Simulation summary

1. CaMn2AsP (P21/m): r2SCAN+rVV10 DOS effective mass of electrons m_de 1.19 m0, electron effective mass in the lightest direction 0.90 m0, electron effective mass in the heaviest direction 1.76 m0, energy of the next band above the CBM at the same k-point, relative to the CBM 0.15 eV, hole DOS mass 0.72 m0, m_h* along the lightest direction 0.34 m0
2. SnCd₂Se₄ (I4̄): r2SCAN+rVV10 DOS effective mass of electrons m_de 0.14 m0, electron effective mass in the lightest direction 0.14 m0, electron effective mass in the heaviest direction 0.16 m0, energy of the next band above the CBM at the same k-point, relative to the CBM 1.79 eV, hole DOS mass 1.68 m0, m_h* along the lightest direction 0.64 m0
3. CuRb₂SbCl₆ (Fm3̄m): r2SCAN+rVV10 DOS effective mass of electrons m_de 0.96 m0, electron effective mass in the lightest direction 0.38 m0, electron effective mass in the heaviest direction 0.38 m0, energy of the next band above the CBM at the same k-point, relative to the CBM 2.21 eV, hole DOS mass 1.14 m0, m_h* along the lightest direction 0.43 m0
4. tetragonal SnTiO₃ (P4mm): r2SCAN+rVV10 DOS effective mass of electrons m_de 3.53 m0, electron effective mass in the lightest direction 0.83 m0, energy of the next band above the CBM at the same k-point, relative to the CBM 2.13 eV, hole DOS mass 0.97 m0, m_h* along the lightest direction 0.40 m0, effective hole mass m_h* along the direction of largest mass 1.24 m0
5. SnSe (C2/m): r2SCAN meta-GGA DOS effective mass of electrons m_de 0.43 m0, electron effective mass in the lightest direction 0.09 m0, electron effective mass in the heaviest direction 1.32 m0, energy of the next band above the CBM at the same k-point, relative to the CBM 2.15 eV, hole DOS mass 0.51 m0, m_h* along the lightest direction 0.22 m0 [experiment: SnSe (orthorhombic, distorted NaCl, Pnma): hole mass = 0.15 m_e]
6. ilmenite-type NiMnO3 (R-3): r2SCAN+U DOS effective mass of electrons m_de 11.57 m0, smallest splitting between the lowest and next conduction bands near the conduction band minimum 0.06 eV, electron effective mass in the lightest direction 3.92 m0, electron effective mass in the heaviest direction 4.49 m0, energy of the next band above the CBM at the same k-point, relative to the CBM 0.38 eV, hole DOS mass 7.14 m0
7. rhombohedral Al₄C₃: r2SCAN+rVV10 DOS effective mass of electrons m_de 0.97 m0, electron effective mass in the lightest direction 0.28 m0, electron effective mass in the heaviest direction 1.08 m0, energy of the next band above the CBM at the same k-point, relative to the CBM 1.61 eV, hole DOS mass 3.98 m0, m_h* along the lightest direction 1.37 m0
8. CsCdIBr2 (P4/mmm): r2SCAN+rVV10 DOS effective mass of electrons m_de 0.17 m0, electron effective mass in the lightest direction 0.14 m0, electron effective mass in the heaviest direction 0.19 m0, energy of the next band above the CBM at the same k-point, relative to the CBM 4.28 eV, hole DOS mass 1.86 m0, m_h* along the lightest direction 0.68 m0
9. SnCdI₄ (R3̄m): r2SCAN meta-GGA DOS effective mass of electrons m_de 0.99 m0, electron effective mass in the lightest direction 0.45 m0, electron effective mass in the heaviest direction 0.59 m0, energy of the next band above the CBM at the same k-point, relative to the CBM 0.20 eV, hole DOS mass 3.70 m0, m_h* along the lightest direction 1.41 m0
10. WS₄ (C2): r2SCAN+D4 DOS effective mass of electrons m_de 1.63 m0, hole DOS mass 1.93 m0, minimum splitting between the top two valence bands near the VBM 0.31 eV, effective hole mass m_h* along the direction of largest mass 19.79 m0, energy separation between the highest and second-highest valence bands at the VBM k-point 0.35 eV
11. AgNaSe (Pca2₁): r2SCAN meta-GGA DOS effective mass of electrons m_de 0.20 m0, electron effective mass in the lightest direction 0.18 m0, electron effective mass in the heaviest direction 0.23 m0, energy of the next band above the CBM at the same k-point, relative to the CBM 1.29 eV, hole DOS mass 0.85 m0, m_h* along the lightest direction 0.43 m0
12. CaGa2P2 (P63/mmc): r2SCAN+rVV10 DOS effective mass of electrons m_de 1.43 m0, electron effective mass in the lightest direction 0.25 m0, electron effective mass in the heaviest direction 1.59 m0, energy of the next band above the CBM at the same k-point, relative to the CBM 0.12 eV, hole DOS mass 0.23 m0, m_h* along the lightest direction 0.10 m0